* Pt2CuGe (space group Cmcm): r²SCAN permittivity at 633 nm (ε1) -5.9, permittivity at 633 nm (ε2) 17
* LaYAuZn (space group P4mm): r²SCAN permittivity at 633 nm (ε1) -4.6, permittivity at 633 nm (ε2) 15
* Pd6In2Bi (space group P-62m): r²SCAN permittivity at 633 nm (ε1) -5.8, permittivity at 633 nm (ε2) 18
* tetragonal NbPd14Sb (space group P4/mmm, tetragonal): r²SCAN permittivity at 633 nm (ε1) -12, permittivity at 633 nm (ε2) 30
* rhombohedral AgSb3 (space group R-3m, rhombohedral): r2SCAN+rVV10 permittivity at 633 nm (ε1) -31, permittivity at 633 nm (ε2) 28
* monoclinic La2IrZn (space group P21/m, monoclinic): r²SCAN permittivity at 633 nm (ε1) -3.6, permittivity at 633 nm (ε2) 14
* orthorhombic Zr2Rh5Pt (space group Pbam, orthorhombic): r²SCAN permittivity at 633 nm (ε1) -2.4, permittivity at 633 nm (ε2) 17
* trigonal Y3BiSb2 (space group P-3m1, trigonal): r2SCAN+rVV10 permittivity at 633 nm (ε1) 10, permittivity at 633 nm (ε2) 13
* tetragonal CaMgBi2 (space group P4/nmm, tetragonal): r2SCAN+rVV10 permittivity at 633 nm (ε1) 11, permittivity at 633 nm (ε2) 6.6
* hexagonal LiAu6In (space group P-6m2, hexagonal): r²SCAN permittivity at 633 nm (ε1) -17, permittivity at 633 nm (ε2) 8.1
* Pt2As (space group C2/m): r²SCAN permittivity at 633 nm (ε1) -5.5, permittivity at 633 nm (ε2) 19
* Cu3Au-type HfPt3: r²SCAN permittivity at 633 nm (ε1) 12, permittivity at 633 nm (ε2) 47
* YAgPb (space group P-62m): r²SCAN permittivity at 633 nm (ε1) 11, permittivity at 633 nm (ε2) 21
* tetragonal SrPt2Sb2 (space group I4/mmm, tetragonal): r²SCAN permittivity at 633 nm (ε1) 7.5, permittivity at 633 nm (ε2) 19
* B19 MoIr: r²SCAN permittivity at 633 nm (ε1) 15, permittivity at 633 nm (ε2) 27
* cubic Rh7Pd (space group Fm-3m, cubic): r²SCAN permittivity at 633 nm (ε1) -38, permittivity at 633 nm (ε2) 29
* monoclinic Mo3Ga8 (space group C2/m, monoclinic): r²SCAN permittivity at 633 nm (ε1) 24, permittivity at 633 nm (ε2) 19
* hexagonal Zr4AuZnC2 (space group P-6m2, hexagonal): r²SCAN permittivity at 633 nm (ε1) 1.7, permittivity at 633 nm (ε2) 8.0
* orthorhombic BaPdAl2 (space group Cmcm, orthorhombic): r²SCAN permittivity at 633 nm (ε1) -2.5, permittivity at 633 nm (ε2) 9.0
* Nb6OsPt (space group Pm-3): r²SCAN permittivity at 633 nm (ε1) -8.2, permittivity at 633 nm (ε2) 39
* monoclinic HgCd2In2Br6 (space group P2/m, monoclinic): r2SCAN+rVV10 permittivity at 633 nm (ε1) 3.8, permittivity at 633 nm (ε2) 0.62
* hexagonal Ca2Pd3Ag (space group P63/mmc, hexagonal): r²SCAN permittivity at 633 nm (ε1) -1.8, permittivity at 633 nm (ε2) 14
* orthorhombic Ag2Au2Ga (space group Cmcm, orthorhombic): r²SCAN permittivity at 633 nm (ε1) -18, permittivity at 633 nm (ε2) 11
* hexagonal Ir6In5B2 (space group P-62m, hexagonal): r²SCAN permittivity at 633 nm (ε1) -1.8, permittivity at 633 nm (ε2) 16
* ErOs2 (space group P63/mmc): r²SCAN permittivity at 633 nm (ε1) -1.8, permittivity at 633 nm (ε2) 35
* monoclinic SrAgIn11 (space group C2/m, monoclinic): r²SCAN permittivity at 633 nm (ε1) -32, permittivity at 633 nm (ε2) 25
* monoclinic HfIr (space group P21/m, monoclinic): r²SCAN permittivity at 633 nm (ε1) 1.4, permittivity at 633 nm (ε2) 20
* orthorhombic Pd2In2Sn (space group Pmmn, orthorhombic): r²SCAN permittivity at 633 nm (ε1) -9.8, permittivity at 633 nm (ε2) 20
* tetragonal YNiGe3 (space group I4mm, tetragonal): r²SCAN permittivity at 633 nm (ε1) -3.9, permittivity at 633 nm (ε2) 29
* tetragonal Ni6RhPt (space group P4/mmm, tetragonal): r²SCAN permittivity at 633 nm (ε1) -14, permittivity at 633 nm (ε2) 26
* Zr4CN3 (space group R-3m): r²SCAN permittivity at 633 nm (ε1) -8.0, permittivity at 633 nm (ε2) 1.7
* CaScAs (space group I4/mmm): r²SCAN permittivity at 633 nm (ε1) 6.1, permittivity at 633 nm (ε2) 4.7